First-principles data

[r²SCAN] Y5MgAg4 (P4/mmm): SC transition temperature (mu star = 0.10) = 0.35 K, SC transition temperature (mu star = 0.16) = 0.00 K
[r²SCAN] Lu₃BC₃ (Cmcm): SC transition temperature (mu star = 0.10) = 0.00 K, SC transition temperature (mu star = 0.16) = 0.00 K
[r²SCAN] SrYRh₄ (F-43m): SC transition temperature (mu star = 0.10) = 0.99 K, SC transition temperature (mu star = 0.16) = 0.19 K
[PBEsol + spin-orbit coupling] C15 TaV2 (Fd-3m): SC transition temperature (mu star = 0.10) = 7.1 K, SC transition temperature (mu star = 0.16) = 3.4 K
[PBEsol + spin-orbit coupling] Zr3PtCu2Al3 (P-62m): SC transition temperature (mu star = 0.10) = 0.00 K, SC transition temperature (mu star = 0.16) = 0.00 K
[r²SCAN] ScRhGa₅ (P4/mmm): SC transition temperature (mu star = 0.10) = 0.47 K, SC transition temperature (mu star = 0.16) = 0.00 K
[r²SCAN] Heusler ScCu2In (Fm-3m): SC transition temperature (mu star = 0.10) = 0.00 K, SC transition temperature (mu star = 0.16) = 0.00 K
[PBEsol + spin-orbit coupling] BaPtSn₃ (I4mm): SC transition temperature (mu star = 0.10) = 0.00 K, SC transition temperature (mu star = 0.16) = 0.00 K
[r²SCAN] Pd₂AgBi (Fm-3m): SC transition temperature (mu star = 0.10) = 1.2 K, SC transition temperature (mu star = 0.16) = 0.53 K
[PBEsol + spin-orbit coupling] Co₂PdTe₄ (Fd-3m): SC transition temperature (mu star = 0.10) = 0.00 K, SC transition temperature (mu star = 0.16) = 0.00 K
[r²SCAN] titanium silicon carbide MAX phase: SC transition temperature (mu star = 0.10) = 1.0 K, SC transition temperature (mu star = 0.16) = 0.11 K
[PBEsol + spin-orbit coupling] W₂NiB₂ (Immm): SC transition temperature (mu star = 0.10) = 0.00 K, SC transition temperature (mu star = 0.16) = 0.00 K
[PBEsol + spin-orbit coupling] hafnium tin carbide MAX phase: SC transition temperature (mu star = 0.10) = 0.27 K, SC transition temperature (mu star = 0.16) = 0.00 K
[r²SCAN] YRhZn (Pnma): SC transition temperature (mu star = 0.10) = 0.56 K, SC transition temperature (mu star = 0.16) = 0.00 K
[r²SCAN] HfAu (P4/nmm): SC transition temperature (mu star = 0.10) = 0.00 K, SC transition temperature (mu star = 0.16) = 0.00 K
[r²SCAN] Zr₆GaBi₂ (P-62m): SC transition temperature (mu star = 0.10) = 0.00 K, SC transition temperature (mu star = 0.16) = 0.00 K
[r²SCAN] MgCu₄In (F-43m): SC transition temperature (mu star = 0.10) = 0.37 K, SC transition temperature (mu star = 0.16) = 0.00 K
[r²SCAN] HfMoP (P-62m): SC transition temperature (mu star = 0.10) = 0.00 K, SC transition temperature (mu star = 0.16) = 0.00 K
[r²SCAN] L21 Ni₂TaAl: SC transition temperature (mu star = 0.10) = 5.2 K, SC transition temperature (mu star = 0.16) = 3.2 K
[r²SCAN] SrPdGeN (P4/nmm): SC transition temperature (mu star = 0.10) = 0.64 K, SC transition temperature (mu star = 0.16) = 0.00 K
[r²SCAN] TaW₃ (Immm): SC transition temperature (mu star = 0.10) = 0.00 K, SC transition temperature (mu star = 0.16) = 0.00 K
[PBEsol + spin-orbit coupling] Li₃Pb (Fm-3m): SC transition temperature (mu star = 0.10) = 0.96 K, SC transition temperature (mu star = 0.16) = 0.24 K
[r²SCAN] η-Ti₃NiAl₂N: SC transition temperature (mu star = 0.10) = 0.00 K, SC transition temperature (mu star = 0.16) = 0.00 K
[r²SCAN] Sc₃Zn₃N (Fd-3m): SC transition temperature (mu star = 0.10) = 0.00 K, SC transition temperature (mu star = 0.16) = 0.00 K
[r²SCAN] MgRuSn₄ (I4/mcm): SC transition temperature (mu star = 0.10) = 0.00 K, SC transition temperature (mu star = 0.16) = 0.00 K
[r²SCAN] TaFeP (Pnma): SC transition temperature (mu star = 0.10) = 0.00 K, SC transition temperature (mu star = 0.16) = 0.00 K
[PBEsol + spin-orbit coupling] RuSn₂ (I4/mcm): SC transition temperature (mu star = 0.10) = 2.7 K, SC transition temperature (mu star = 0.16) = 1.1 K
[PBEsol + spin-orbit coupling] Ta4CoP (P4/mcc): SC transition temperature (mu star = 0.10) = 0.00 K, SC transition temperature (mu star = 0.16) = 0.00 K
[r²SCAN] Zr₂Ti₂C₃ (C2/m): SC transition temperature (mu star = 0.10) = 0.00 K, SC transition temperature (mu star = 0.16) = 0.00 K
[r²SCAN] Ti₄WIr₃ (I4/mmm): SC transition temperature (mu star = 0.10) = 1.2 K, SC transition temperature (mu star = 0.16) = 0.27 K
[r²SCAN] Ba3Pd2Zn2 (Immm): SC transition temperature (mu star = 0.10) = 0.89 K, SC transition temperature (mu star = 0.16) = 0.25 K
[r²SCAN] Zr₃Al₄C₆ (R-3m): SC transition temperature (mu star = 0.10) = 0.00 K, SC transition temperature (mu star = 0.16) = 0.00 K